DFT results

r2SCAN+rVV10 gives a Br atom (no bond to the surface; accepting 3 H bonds from O) of reacted HBr (split into Br (with no bond to the surface) and H (on O)) on α-Al2O3 (0001) (hydroxylated, bridging OH: 15.3 nm⁻²) (coverage 0.73 per nm²) (remark: other products may be lower) a minimum H···A hydrogen-bond distance with this atom as acceptor A and O as donor of 1.94 Å and a z − z(top heavy atom of the adsorbate-free surface) of 2.7 Å.